crystal & system & functional & remark & quadrupole coupling C_Q of ¹⁷O [MHz] \\
\hline
amorphous InGaZnO$_{4}$ & O atom (bonded to 1 In, 1 Ga and 1 Zn at 1.83 to 2.04 Å), defect-free, quenched sample 3 & HSE06 on r²SCAN geometries & such values missed their lab check; a learned potential made the glass & 4.67 \\